Computed values

crystal  symmetry  case  method  remark  result
a-InGaO (In:Ga = 3:1)  -  O atom (neighbours Ga at 1.80 Å (which has 4 O), In at 2.16 Å (6 O), In at 2.18 Å (5 O); 2.98 Å from the defect) at an O vacancy (charge +2; the missing O was bonded to 2 In and 1 Ga; nearest metals In at 2.5 Å, In at 2.6 Å, Ga at 2.9 Å, Ga at 3.1 Å and In at 3.5 Å)  HSE06 on r²SCAN geometries  such values missed their lab check; a learned potential made the glass  quadrupole coupling C_Q of ¹⁷O 5.06 MHz; field-gradient asymmetry η 0.67
gaseous CH3I  -  -  PBE0-D3(BJ)  -  C-H distance (centre to ligand) 1.085 Å; C-I distance (centre to ligand) 2.129 Å; intrinsic atomic orbital charge on the central C -0.66 e; Bader charge on the central C -0.17 e
corundum (aluminum(III) oxide)  -  Zr substituting for Al (Zr_Al), charge 0, spin 1/2, about C1 symmetry, nucleus: O with 3 Al at 1.82 to 1.94 Å and 1 Zr at 2.09 Å, 2.09 Å from the atom with the most spin  HSE06 hybrid DFT  -  principal ¹⁷O hyperfine value (smallest in size) 5.17 MHz; principal ¹⁷O hyperfine value (middle in size) 5.52 MHz; principal ¹⁷O hyperfine value (largest in size) -10.6 MHz; core-polarization part of the isotropic ¹⁷O hyperfine coupling 2.69 MHz
4H-carborundum  P63mc  diffusion of Si-site Sn via Si vacancies, path: the lowest for long-range travel within one plane, charge -2  DFT (PBEsol)  a rival form or path lies close; the supercell may bias an open shell's anisotropy; not checked against measurements  lowest principal value of the saddle's elastic dipole less the ground state's orientation average (positive if it expands the crystal) -15.5 eV; middle principal value of the saddle's elastic dipole less the ground state's orientation average (positive if it expands the crystal) -3.4 eV; highest principal value of the saddle's elastic dipole less the ground state's orientation average (positive if it expands the crystal) 12.3 eV